Computed values

[rVV10] In3GaSe3S (No. 160), at 1 GPa: lowest Γ-point phonon frequency excluding acoustic modes (imaginary reported as negative) = 22.44 cm^-1
[r2SCAN meta-GGA] Si5C (P3m1), +0.8% biaxial strain in the (0001) plane: lowest Γ-point phonon frequency excluding acoustic modes (imaginary reported as negative) = 109.6 cm^-1
[r2SCAN meta-GGA] AgCd2InSe4 (No. 8): mean distance d_avg of the 4 nearest atoms from the Ag site = 2.647 Å
[r2SCAN meta-GGA] Rh2NiAl (P4/mmm): DOS near EF (about ±0.2 eV) = 0.911 states/eV per atom, average band velocity magnitude at EF = 2.840 10⁵ m/s
[GFN1-xTB (tight binding)] GeSi2 (No. 119), +1.2% uniaxial strain along [001]: strain energy = 0.836 meV atom⁻¹, σ (uniaxial, tension positive) = 0.988 GPa
[HSE06 hybrid DFT] TiPtCuAl (No. 216): calculated band gap = 0.00 eV
[r2SCAN meta-GGA] Hf4CoP (No. 97): enthalpy of formation = -0.64 eV/atom
[vdW-DF3-opt1] ScGa2N3 (Imm2), on the lattice of ScIn2N3: calculated band gap = 1.31 eV
[r2SCAN meta-GGA] V3Mo2Rh (P4/mmm): electron-phonon resistivity at 300 K = 33.3 μΩ-cm
[rSCAN] TaCo2P2 (No. 164) (remark: doubtful: it includes the strain energy of another functional's geometry): enthalpy of formation = -0.67 eV/atom
[PBEsol+DMFT] Y3RuAl3Si2 (P-62m): long-time d-shell moment in the paramagnet (maximum over sites) = 0.067 μB, largest instantaneous d-electron local moment = 1.447 μB, quasiparticle mass renormalization = 1.037
[HSE06 hybrid DFT] MgLa3O (No. 221): enthalpy of formation = -1.24 eV/atom
[DFT (PBEsol)] SrPtSi2 (No. 166): electron-phonon resistivity at 300 K = 22.0 μΩ-cm
[BEEF-vdW] Zn2OS (I-42d), -1.2% biaxial strain in the (100) plane: strain energy = 1.452 meV atom⁻¹, mean biaxial stress (tension positive) = -1.175 GPa
[GFN1-xTB (tight binding)] SnSi7 (No. 121), at 2 GPa: volume = 22.4 A^3/atom
[HSE06 hybrid DFT] Er2BiTe (No. 166), on the lattice of Y2BiTe: magnetic moment = 1.51 μ_B/atom
[PET-OMat-S (machine-learned potential)] TlCuAgInCl6 (R3): K0 = 14 GPa
[DFT (PBEsol)] BaAlCu2 (No. 160): lowest Γ-point phonon frequency excluding acoustic modes (imaginary reported as negative) = 52.66 cm^-1
[HSE06 hybrid DFT] TaAgPtZn (No. 119), on the lattice of TaRhPtZn: lowest Γ-point phonon frequency excluding acoustic modes (imaginary reported as negative) = 128.3 cm^-1
[HSE06 hybrid DFT] ScIrSn (No. 216): lowest Γ-point phonon frequency excluding acoustic modes (imaginary reported as negative) = 126.0 cm^-1
[DFT (PBEsol)] CdCuOS (No. 129): density = 5.892 g/cm3, mean nearest-neighbour distance = 2.277 Å, lattice parameter a = 3.769 Å, unit cell dimension c = 8.888 Å, mean distance d_avg of the 4 nearest atoms from the Cu site = 1.935 Å
[PBEsol+D3(BJ)] calcium magnesium silicide (CaMgSi) (No. 216): electron effective mass = 0.35 m0
[AFQMC] KHBrI (No. 6): E_coh = 2.445 eV/atom
[DFT (PBEsol)] Ag2B2Te3Se (C2): volume = 22.0 A^3/atom